Computed values

At the rSCAN level, a neutral Sb vacancy (site 3 of 4) in In3Al3P2Sb4 in P1 (24-atom cell, from the pure elements) (remark: doubtful: it includes the strain energy of another functional's geometry) shows a formation enthalpy of 2.32 eV. At the PET-OMat-S (machine-learned potential) level, a neutral S monovacancy (site 2 of 4) in a sheet of Sn₂PtS₄Se₂ (27-site supercell, all Δμ = 0 relative to the elemental phases) shows a formation enthalpy of 1.69 eV.